1. clean (0001) surface of β-Si3N4, surface N atom (bonded to 2 Si, and to Sn of the adsorbate; 0.1 Å below the adsorbate-free surface's top heavy atom) beside intact adsorbed Sn(NMe2)4, at a coverage of 0.67/nm²: r2SCAN on r2SCAN+rVV10 geometries (remark: the surface is metastable, as it has a lower form) Bader charge of N (ground state) -2.06 e, Bader charge of N (with the core hole, counting its charge) -1.60 e
2. AlN(10-10) fully covered with Al-NH2 and N-H groups (one NH2 per top Al, one H per top N), surface N atom (bonded to 2 H and Al, and to Al of the adsorbate; donating 2 H bonds to N; 0.1 Å above the adsorbate-free surface's top heavy atom) beside intact adsorbed AlMe3, at a coverage of 1.08/nm²: r2SCAN on r2SCAN+rVV10 geometries Bader charge of N (ground state) -1.70 e, Bader charge of N (with the core hole, counting its charge) -1.48 e
3. HfO2(001) (monoclinic, hydroxylated, bridging OH at 7.6 nm⁻²), N atom (in C8H26N4Zr; bonded to 2 C and Zr; one of 2 alike) of reacted Zr(NMe2)4 (turned into C8H26N4Zr (with H2 from the slab, on O)), at a coverage of 0.95/nm²: r2SCAN on r2SCAN+rVV10 geometries (remark: other products may be lower) Bader charge of N (ground state) -1.29 e, Bader charge of N (with the core hole, counting its charge) -1.21 e, adsorbate's gain of Bader electrons with the core hole (which overstates the charge transfer) 0.16, range of the initial-state N 1s shifts over the like atoms (highest less lowest) 0.10 eV
4. clean, distorted cubic TaN(100) surface, surface N atom (bonded to 4 Ta, and to B of the adsorbate; 0.3 Å above the adsorbate-free surface's top heavy atom) beside intact adsorbed BF3, at a coverage of 0.65/nm²: r2SCAN on r2SCAN+rVV10 geometries (remark: the thin slab distorts; the surface is metastable, as it has a lower form) Bader charge of N (ground state) -1.84 e, Bader charge of N (with the core hole, counting its charge) -1.52 e
5. Ni2Al3 [No. 164], N trapped at a vacancy of Al, minimum-energy V_Al site, N neighbors: 4 Al, one Ni relocated to give Ni_Al + V_Ni: r2SCAN meta-GGA Bader charge of N -2.42 e, Bader volume of N 17.3 Å³
6. wurtzite gallium nitride [No. 186], Ge_Ga–As_N, charge +1, atom: N with 1 Ge at 1.88 Å and 3 Ga at 1.96 to 2.00 Å, 1.9 Å from the defect: r2SCAN meta-GGA Bader charge of N (ground state) -1.60 e, change in the Bader charge of N (from the perfect crystal) 0.01 e
7. h-boron nitride [No. 194], N_B–C_B, at the measured lattice, charge -1, atom: N with 2 N at 1.45 to 1.46 Å, part of the defect: r2SCAN meta-GGA Bader charge of N (ground state) -0.29 e, change in the Bader charge of N (from the perfect crystal) 1.93 e
8. W(110) slab with a p(2×1) array of O adatoms in threefold-coordinated hollows (½ monolayer), N atom (in C6H18HfN3; bonded to 2 C and Hf, and to W of the surface) of the adsorbed product of the step Hf(NMe2)4 → Hf(NMe2)3* + NMe2*, at a coverage of 0.88/nm²: r2SCAN on r2SCAN+rVV10 geometries (remark: the product may have lower forms) Bader charge of N (ground state) -1.28 e, Bader charge of N (with the core hole, counting its charge) -1.20 e, adsorbate's gain of Bader electrons with the core hole (which overstates the charge transfer) 0.51
9. amorphous InGaZnO4 with a surface OH density of 6.9 nm⁻², N atom (in C4H13N2OSn; bonded to 2 C and Sn, and to Ga of the surface) of the adsorbed product of the step O-Sn(NMe2)3* + H2O → O-Sn(NMe2)2(OH)* + HNMe2 (earlier: Sn(NMe2)4 binds at O-H and loses NMe2 as HNMe2), at a coverage of 0.86/nm²: r2SCAN on r2SCAN+rVV10 geometries (remark: one small patch, and a learned potential made the glass; the surface is metastable, as it has a lower form; the product may have lower forms) Bader charge of N (ground state) -1.28 e, Bader charge of N (with the core hole, counting its charge) -1.21 e, adsorbate's gain of Bader electrons with the core hole (which overstates the charge transfer) 0.28